DFT results

Formula, Space group, System, Method, Remark, Result
CsCl-type CoSi, Pm-3m, "Li substituting for Si, 1 in 16", r²SCAN+rVV10, -, average DOS within approximately ±0.4 eV of the Fermi level 0.191 states/eV per atom; spin polarization P close to the Fermi level 17.05 %; M_tot per cell 13.38 Bohr magnetons; largest single-site spin moment (m_max) 0.925 Bohr magnetons
Hf3NbO, R-3m, -, AM05, -, average DOS within approximately ±0.4 eV of the Fermi level 0.702 states/eV per atom
LaIn2Sn, P4/mmm, "substitutional Zn on the In site, 1 out of 16", DFT (r2SCAN), -, average DOS within approximately ±0.4 eV of the Fermi level 0.479 states/eV per atom
Sc2FeCo3, R-3m, -, hybrid DFT (HSE06), -, average DOS within approximately ±0.4 eV of the Fermi level 0.409 states/eV per atom; spin polarization P close to the Fermi level -33.49 %; largest single-site spin moment (m_max) 2.915 Bohr magnetons
SrAg2Al2, Cmme, "substitutional Ge on the Al site (4-fold site), 1 out of 12", DFT (r2SCAN), -, average DOS within approximately ±0.4 eV of the Fermi level 0.447 states/eV per atom
Y4CoCu3, Pmm2, -, r²SCAN+rVV10, -, average DOS within approximately ±0.4 eV of the Fermi level 0.797 states/eV per atom
super-Cmcm InSb, -, "substitutional Ru on the In site (site 1 of 2), 1 out of 12", DFT (PBEsol), -, average DOS within approximately ±0.4 eV of the Fermi level 0.473 states/eV per atom
Nb3Mo2, I4/mmm, "neutral missing Mo atom, 25 atoms/cell", DFT (PBEsol), -, average DOS within approximately ±0.4 eV of the Fermi level 0.845 states/eV per atom
La8P3NS3, R-3m, -, hybrid DFT (HSE06), -, average DOS within approximately ±0.4 eV of the Fermi level 0.442 states/eV per atom
rock-salt HfC, Fm-3m, "substitutional F on the C site, 6.25% F doping", hybrid DFT (HSE06), -, average DOS within approximately ±0.4 eV of the Fermi level 0.152 states/eV per atom
ZrRhSn, P-62c, "Bi substituting for Sn, 1 in 12", DFT (PBEsol), -, average DOS within approximately ±0.4 eV of the Fermi level 0.418 states/eV per atom
V4Au2CN, P-3m1, "O substituting for C, 1 in 4", DFT (PBEsol), -, average DOS within approximately ±0.4 eV of the Fermi level 0.668 states/eV per atom
Ta2Nb3C2N3, P3m1, "neutral N vacancy (site 2 of 3), 40-atom cell", r²SCAN-L, -, average DOS within approximately ±0.4 eV of the Fermi level 0.438 states/eV per atom
IrCoNiAl3, P3m1, "substitutional Ag on the Ni site, 1 out of 6", MS-B86bl, -, average DOS within approximately ±0.4 eV of the Fermi level 0.292 states/eV per atom; spin polarization P close to the Fermi level 21.41 %; M_tot per cell 8.82 Bohr magnetons; largest single-site spin moment (m_max) 1.144 Bohr magnetons
CuNiAl4Ru4, P4/m, -, DFT (r2SCAN), -, average DOS within approximately ±0.4 eV of the Fermi level 0.682 states/eV per atom; ΔE_mix vs. P4/m CuAl2Ru2 and P4/m NiAl2Ru2 1.921 meV per atom
Zr3Ti3CoSe2, P-62m, -, hybrid DFT (HSE06), -, average DOS within approximately ±0.4 eV of the Fermi level 0.489 states/eV per atom; Hill shear modulus 86.50 GPa; Young's modulus (Voigt–Reuss–Hill average) 216.3 GPa; elastic modulus C11 240.7 GPa; elastic modulus C12 89.57 GPa; elastic modulus C13 97.53 GPa
Sc4PtZn2Ga, R-3m, "substitutional Hf on the Sc site (8-fold site), 1 out of 16", HISS, -, average DOS within approximately ±0.4 eV of the Fermi level 0.339 states/eV per atom
CoIrPt2Si2, P-4m2, -, DFT (LDA), -, average DOS within approximately ±0.4 eV of the Fermi level 0.729 states/eV per atom
orthorhombic YVO3, -, "substitutional Cl on the O site (5-fold site), 1 out of 24", DFT (PBEsol), -, average DOS within approximately ±0.4 eV of the Fermi level 0.452 states/eV per atom; spin polarization P close to the Fermi level 97.06 %; M_tot per cell 17 Bohr magnetons; largest single-site spin moment (m_max) 1.625 Bohr magnetons
Ta9VMo6, P4mm, intermediate pair configuration, DFT (r2SCAN), -, average DOS within approximately ±0.4 eV of the Fermi level 0.881 states/eV per atom; binding energy Eb of the defect pair (negative for attraction) -0.028 eV
Cr5B2Ge, I4/mcm, "neutral C in an interstitial position, 32 atoms/cell", HSEsol, -, average DOS within approximately ±0.4 eV of the Fermi level 0.570 states/eV per atom
Ni4CuIn, F-43m, "neutral H interstitial, 24-atom cell", vdW-DF3-opt1, not the ground state; doubtful, average DOS within approximately ±0.4 eV of the Fermi level 0.932 states/eV per atom
Au4In3Sb3, P3m1, "neutral missing Au atom (site 4 of 4), 30 atoms/cell", vdW-DF, -, average DOS within approximately ±0.4 eV of the Fermi level 0.380 states/eV per atom
pyrite CuS2, -, -, DFT (r2SCAN), -, average DOS within approximately ±0.4 eV of the Fermi level 0.486 states/eV per atom